Calculations on trigonal Al3Ga5N3As5 in P3m1, trigonal with PBE+D2 yield a density of states N(E) averaged over approximately EF ± 0.4 eV of 0.067 states/eV per atom.
With DFT (PBEsol), we obtain for a Sn_{Hf} center (site 1 of 2) in tetragonal ordered Hf0.5Zr0.5N in P4/nmm, tetragonal (12.5% Sn) a density of states N(E) averaged over approximately EF ± 0.4 eV of 0.303 states/eV per atom.